DFT results

IrN2PdSr2 [Pmmm] / MACE-MPA-0 (machine-learned potential) / lowest optical-branch frequency at the BZ center (negative for an imaginary mode): 50.15 cm-1
VMo7 [P4/mmm] / DFT-PBEsol / lowest optical-branch frequency at the BZ center (negative for an imaginary mode): 153.3 cm-1 / phonon-limited basal-plane resistivity at 300 K: 5.991 μΩ·cm / phonon resistivity ρ_ph parallel to c at T = 300 K: 6.526 μΩ·cm / λ_ep: 0.330 / mean free path of electrons at 300 K: 13.04 nm
Se2Te [C2], uniaxially strained by -0.8% along [010] / optPBE-vdW (remark: doubtful: it relaxed to a cell whose proportions differ from the given one's by over 8%) / lowest optical-branch frequency at the BZ center (negative for an imaginary mode): 99.77 cm-1
ScVO4 [P2/c], -2.4% uniaxial strain along [010], other dimensions held / DFT-r2SCAN / lowest optical-branch frequency at the BZ center (negative for an imaginary mode): 124.3 cm-1 / direction-averaged optical dielectric constant: 6.098 / n_∞ (orientational average): 2.469
PdV [Pmma], uniaxially strained by -0.75% along [100] / DFT-PBEsol / lowest optical-branch frequency at the BZ center (negative for an imaginary mode): 87.57 cm-1
AgAlSr2 [Fm-3m] / DFT-PBEsol / lowest optical-branch frequency at the BZ center (negative for an imaginary mode): 60.82 cm-1 / λ_ep: 0.454 / mean free path of electrons at 300 K: 4.410 nm
O4Sc2Zn [R3m], P = 8 GPa / DFT-r2SCAN / lowest optical-branch frequency at the BZ center (negative for an imaginary mode): 95.09 cm-1 / phonon thermal conductivity perpendicular to the c-axis at 300 K: 9.479 W/mK
Ca6Se8Zr [Fm-3m], (001) biaxial strain, ε_∥ = -2.25%, ε_⊥ = 0 / DFT-r2SCAN / lowest optical-branch frequency at the BZ center (negative for an imaginary mode): 75.98 cm-1
AuLaO2S [P2_1], -3.6% biaxial strain parallel to (001) / HSE12 / lowest optical-branch frequency at the BZ center (negative for an imaginary mode): 50.34 cm-1
VWP2 [Imm2] / DFT-PBEsol / lowest optical-branch frequency at the BZ center (negative for an imaginary mode): 186.0 cm-1 / λ_ep: 0.330 / mean free path of electrons at 300 K: 6.994 nm
YRhSi [P4/nmm] / SevenNet-0 (machine-learned potential) / lowest optical-branch frequency at the BZ center (negative for an imaginary mode): 109.0 cm-1
FeMnSnV [F-43m], at the lattice parameters of TaMnFeSn / DFT-r2SCAN (remark: doubtful: the cells may be in different spin or electronic states, so their differences needn't come from the stated change) / lowest optical-branch frequency at the BZ center (negative for an imaginary mode): 160.6 cm-1
BrCl2NbO [C2/m], P = 8 GPa / HSE06+D3(BJ) / lowest optical-branch frequency at the BZ center (negative for an imaginary mode): -46.77 cm-1
Ge2PbS2Se [Cmc2_1], at the lattice parameters of PbSn2S2Se / DFT-r2SCAN / lowest optical-branch frequency at the BZ center (negative for an imaginary mode): 27.14 cm-1
Cu3O [P-31m] / HISS / lowest optical-branch frequency at the BZ center (negative for an imaginary mode): 108.2 cm-1
FrScSe2 [R-3m] / DFT-r2SCAN / lowest optical-branch frequency at the BZ center (negative for an imaginary mode): 51.03 cm-1 / direction-averaged optical dielectric constant: 6.065 / n_∞ (orientational average): 2.463 / birefringence Δn (n_e − n_o): -0.218